Simulation summary

According to hybrid DFT (HSE06), a Ge-for-Ti substitution in anatase (TiO$_2$) (charge +1, spin 1/2, about Cs symmetry, nucleus: Ti with 6 O at 1.83 to 2.09 Å, 2.09 Å from the atom with the most spin) has an isotropic ⁴⁷Ti hyperfine coupling a of 2.81 MHz, an axial ⁴⁷Ti hyperfine coupling b (A∥ = a + 2b) of -0.19 MHz, a quadrupole coupling eQVzz/h of ⁴⁷Ti of 22.7 MHz, a field-gradient asymmetry η of 0.07, a net spin on the atom (in its Voronoi cell) of -0.022 electrons and a net s spin on the atom (in its PAW sphere) of -0.001 electrons.